Calculations on the thallium titanium selenide Tl$_{4}$TiSe$_{4}$ [P2$_{1}$/c] with r2SCAN+rVV10 shifted to the HSE06 gap yield a calculated optical absorption onset relative to E$_{g}$ of 0.05 eV, a threshold energy for direct absorption of 10 per micrometer of 2.84 eV, a 589 nm absorption coefficient due to k-conserving transitions of 0.00 per μm and an ideal PCE at 0.5 μm absorber thickness (direct transitions only) of 9.0 %.

With r2SCAN shifted to the HSE06 gap, we obtain for LiZrO(PO4) [C2/c] a threshold energy for direct absorption of 1 per micrometer of 6.46 eV, a calculated optical absorption onset relative to E$_{g}$ of 0.27 eV, a threshold energy for direct absorption of 10 per micrometer of 6.70 eV, a 589 nm absorption coefficient due to k-conserving transitions of 0.00 per μm and an ideal PCE at 0.5 μm absorber thickness (direct transitions only) of 0.0 %.

With r2SCAN+U+rVV10, we obtain for VTeF$_{2}$ [P2/c] an avg. Bader charge (V) of 1.62 e, an avg. Bader charge (Te) of 0.01 e and an avg. Bader charge (F) of -0.82 e.

Calculations on Sr$_{2}$Pt$_{3}$ZnAl$_{4}$ intermetallic [P$\bar{4}$m2] with r²SCAN yield a DOS at E$_{F}$ of 0.52 per eV per atom.

With r²SCAN, we obtain for the lanthanum scandium zirconium oxide LaSc$_{2}$ZrO [P4/mmm] an imaginary part of the interband dielectric function at 3 eV of 10 and an imaginary part of the interband dielectric function at 5 eV of 7.8.

Calculations on NaCoNp2O8 [Cmmm] with r²SCAN yield a magnetization of 0.46 T.

Calculations on the gallium americium oxide GaAm$_{3}$O$_{6}$ [Cmc2$_{1}$] with r²SCAN yield a convex hull distance ΔE$_{hull}$ of 0.0 meV per atom, an atomisation energy per atom of 5.63 eV atom⁻¹, a D$_{calc}$ of 10.19 g/cm^3 and a formation energy E$_{f}$ calculated with spin–orbit coupling (SOC) of -2.995 eV atom⁻¹.

Calculations on Hf3Pd2Ga4 [C2/m] with r²SCAN yield a volume of 17 Å³ per atom.

Calculations on Zn$_{2}$BaSi$_{2}$O$_{7}$ [Cmcm] with r²SCAN yield a number of electrons in occupied 2p states per O atom of 5.3 and a normalized first moment of the occupied O 2p projected density of states about the VBM of -2.68 eV.

Calculations on Sc3RhIn3Sn2 [P-62m] with r²SCAN yield a spectral position of the reflectivity minimum of 600 nm and a reflectivity at the dip of 44 %.

With r²SCAN, we obtain for HfRuRhGa intermetallic [F$\bar{4}$3m] a C11 of 357 GPa, a C12 of 146 GPa and a C44 of 109 GPa.

With r2SCAN+U+rVV10, we obtain for the potassium thallium molybdenum chloride K$_{2}$TlMoCl$_{8}$ [P2/m] a calculated minimum direct band gap of 1.59 eV and a calculated E$_{g}$ (with SOC) of 1.53 eV.

Calculations on the rubidium neptunium iodide RbNpI$_{4}$ [P$\bar{1}$] with r2SCAN+rVV10 yield a total magnetic moment per atom of 0.7 Bohr magnetons per atom.

Calculations on Ag6AuSb [P-1] with r²SCAN yield an imaginary part of the interband dielectric function at 3 eV of 8.0 and an imaginary part of the interband dielectric function at 5 eV of 4.3.

Calculations on KNa2AgO2 [Pnnm] with r2SCAN shifted to the HSE06 gap yield a RI (long-wavelength limit) of 1.84, an optical dielectric constant of 3.38, a refractive index n (λ = 589 nm) of 1.91, a birefringence Δn at long wavelengths of 0.082, a birefringence at 589 nm of 0.090 and an Abbe number V$_{d}$ of 15.

Calculations on CoNi$_{4}$Ir intermetallic [P$\bar{1}$] with r²SCAN yield a Co-projected spin moment magnitude from a calculation with spin-orbit coupling of 2.11 μB, a Ni-projected spin moment magnitude from a calculation with spin-orbit coupling of 0.86 μB, an Ir-projected spin moment magnitude from a calculation with spin-orbit coupling of 0.80 μB and a total spin moment (SOC included) of 5.98 μB per formula unit.

With r2SCAN+U, we obtain for the sodium manganese gallium oxide Na$_{3}$MnGa$_{3}$O$_{8}$ [R$\bar{3}$m] a largest sphere-integrated spin magnetisation of 2.69 μB.

Calculations on PdCu2Ga3 [Pmc21] with r²SCAN yield a calculated band gap E$_{g}$ of 0.0 eV.

Calculations on the praseodymium iridium oxide Pr$_{2}$Ir$_{2}$O$_{7}$ [Fd$\bar{3}$m] with r²SCAN yield an avg. Bader charge (Pr) of 2.23 e, an avg. Bader charge (Ir) of 1.78 e and an avg. Bader charge (O) of -1.15 e.

With r²SCAN, we obtain for Ta$_{2}$MoIr intermetallic [P4/mmm] a nearest-neighbour Ta–Ir distance of 2.77 Å and a nearest-neighbour Ta–Mo distance of 2.77 Å.

Calculations on the niobium telluride Nb$_{2}$Te [P4/nmm] with r2SCAN+rVV10 yield a plasma energy ħω_p of 2.50 eV, a Fermi velocity v$_{F}$ (rms) of 2.60 ×10⁵ m/s, a ρλ of 24.6 ×10⁻¹⁶ Ω m², a plasma frequency along the direction where it is lowest of 1.78 eV, a plasma frequency along the direction where it is highest of 2.79 eV and a ρλ product along the best axis of 21.6 ×10⁻¹⁶ Ω m².

Calculations on the bismuth nickel technetium oxide Bi$_{2}$NiTcO$_{6}$ [P2$_{1}$/c] with r2SCAN+U yield a hole effective mass at 9° from the normal to the bc plane of 1.1 m_e, a hole effective mass along the b axis of 2.1 m_e and a hole effective mass at 9° from the c axis of 5.7 m_e.

Calculations on Ba$_{3}$Mg$_{8}$Ag$_{3}$ intermetallic [Immm] with r²SCAN yield a CIELAB lightness of 87, an a* (CIELAB colour) of 0.00, a colour coordinate b* of 7 and a C*$_{ab}$ of 7.

Calculations on BaZn2AlSi [Imm2] with r²SCAN yield a number of electrons in occupied 3p states per Si atom of 3.7 and a centre of gravity of the occupied Si 3p states with respect to the Fermi energy of -2.70 eV.

With r²SCAN, we obtain for BaSn2O3 [Pnna] a nearest-neighbour Sn–O distance of 2.06 Å and a nearest-neighbour Ba–O distance of 2.65 Å.

Calculations on Mg4Ni2GaAl [P-6m2] with r²SCAN yield a DOS at E$_{F}$ of 0.32 per eV per atom.

Calculations on ScMn$_{5}$Pt$_{6}$ intermetallic [Cmmm] with r²SCAN yield a volume of 15 Å³ per atom.

Calculations on orthorhombic barium germanate with r²SCAN yield a band gap pressure coefficient of 54.0 meV/GPa, a calculated bandgap volume deformation potential α$_{V}$ of -2.98 eV, a calculated volume deformation potential of the minimum direct band gap of -1.65 eV and a bulk modulus of 55.1 GPa.

With r²SCAN, we obtain for La$_{3}$Pd$_{4}$Sn$_{4}$ intermetallic [Immm] a spectral position of the reflectivity minimum of 410 nm and a reflectivity at the dip of 43 %.

Calculations on Y$_{2}$AgIn$_{3}$ intermetallic [Pmm2] with r²SCAN yield a C11 of 91.6 GPa, a C12 of 44.5 GPa, a C13 of 42.4 GPa, a C22 of 130 GPa, a C23 of 50.7 GPa and a C33 of 138 GPa.

With r²SCAN, we obtain for Hf$_{3}$Zr$_{3}$FeSn$_{2}$ intermetallic [P$\bar{6}$2m] a ΔE$_{f}$ of -0.4 eV atom⁻¹.

Calculations on Pd4S [P-421c] with r²SCAN yield an avg. Bader charge (Pd) of 0.09 e and an avg. Bader charge (S) of -0.34 e.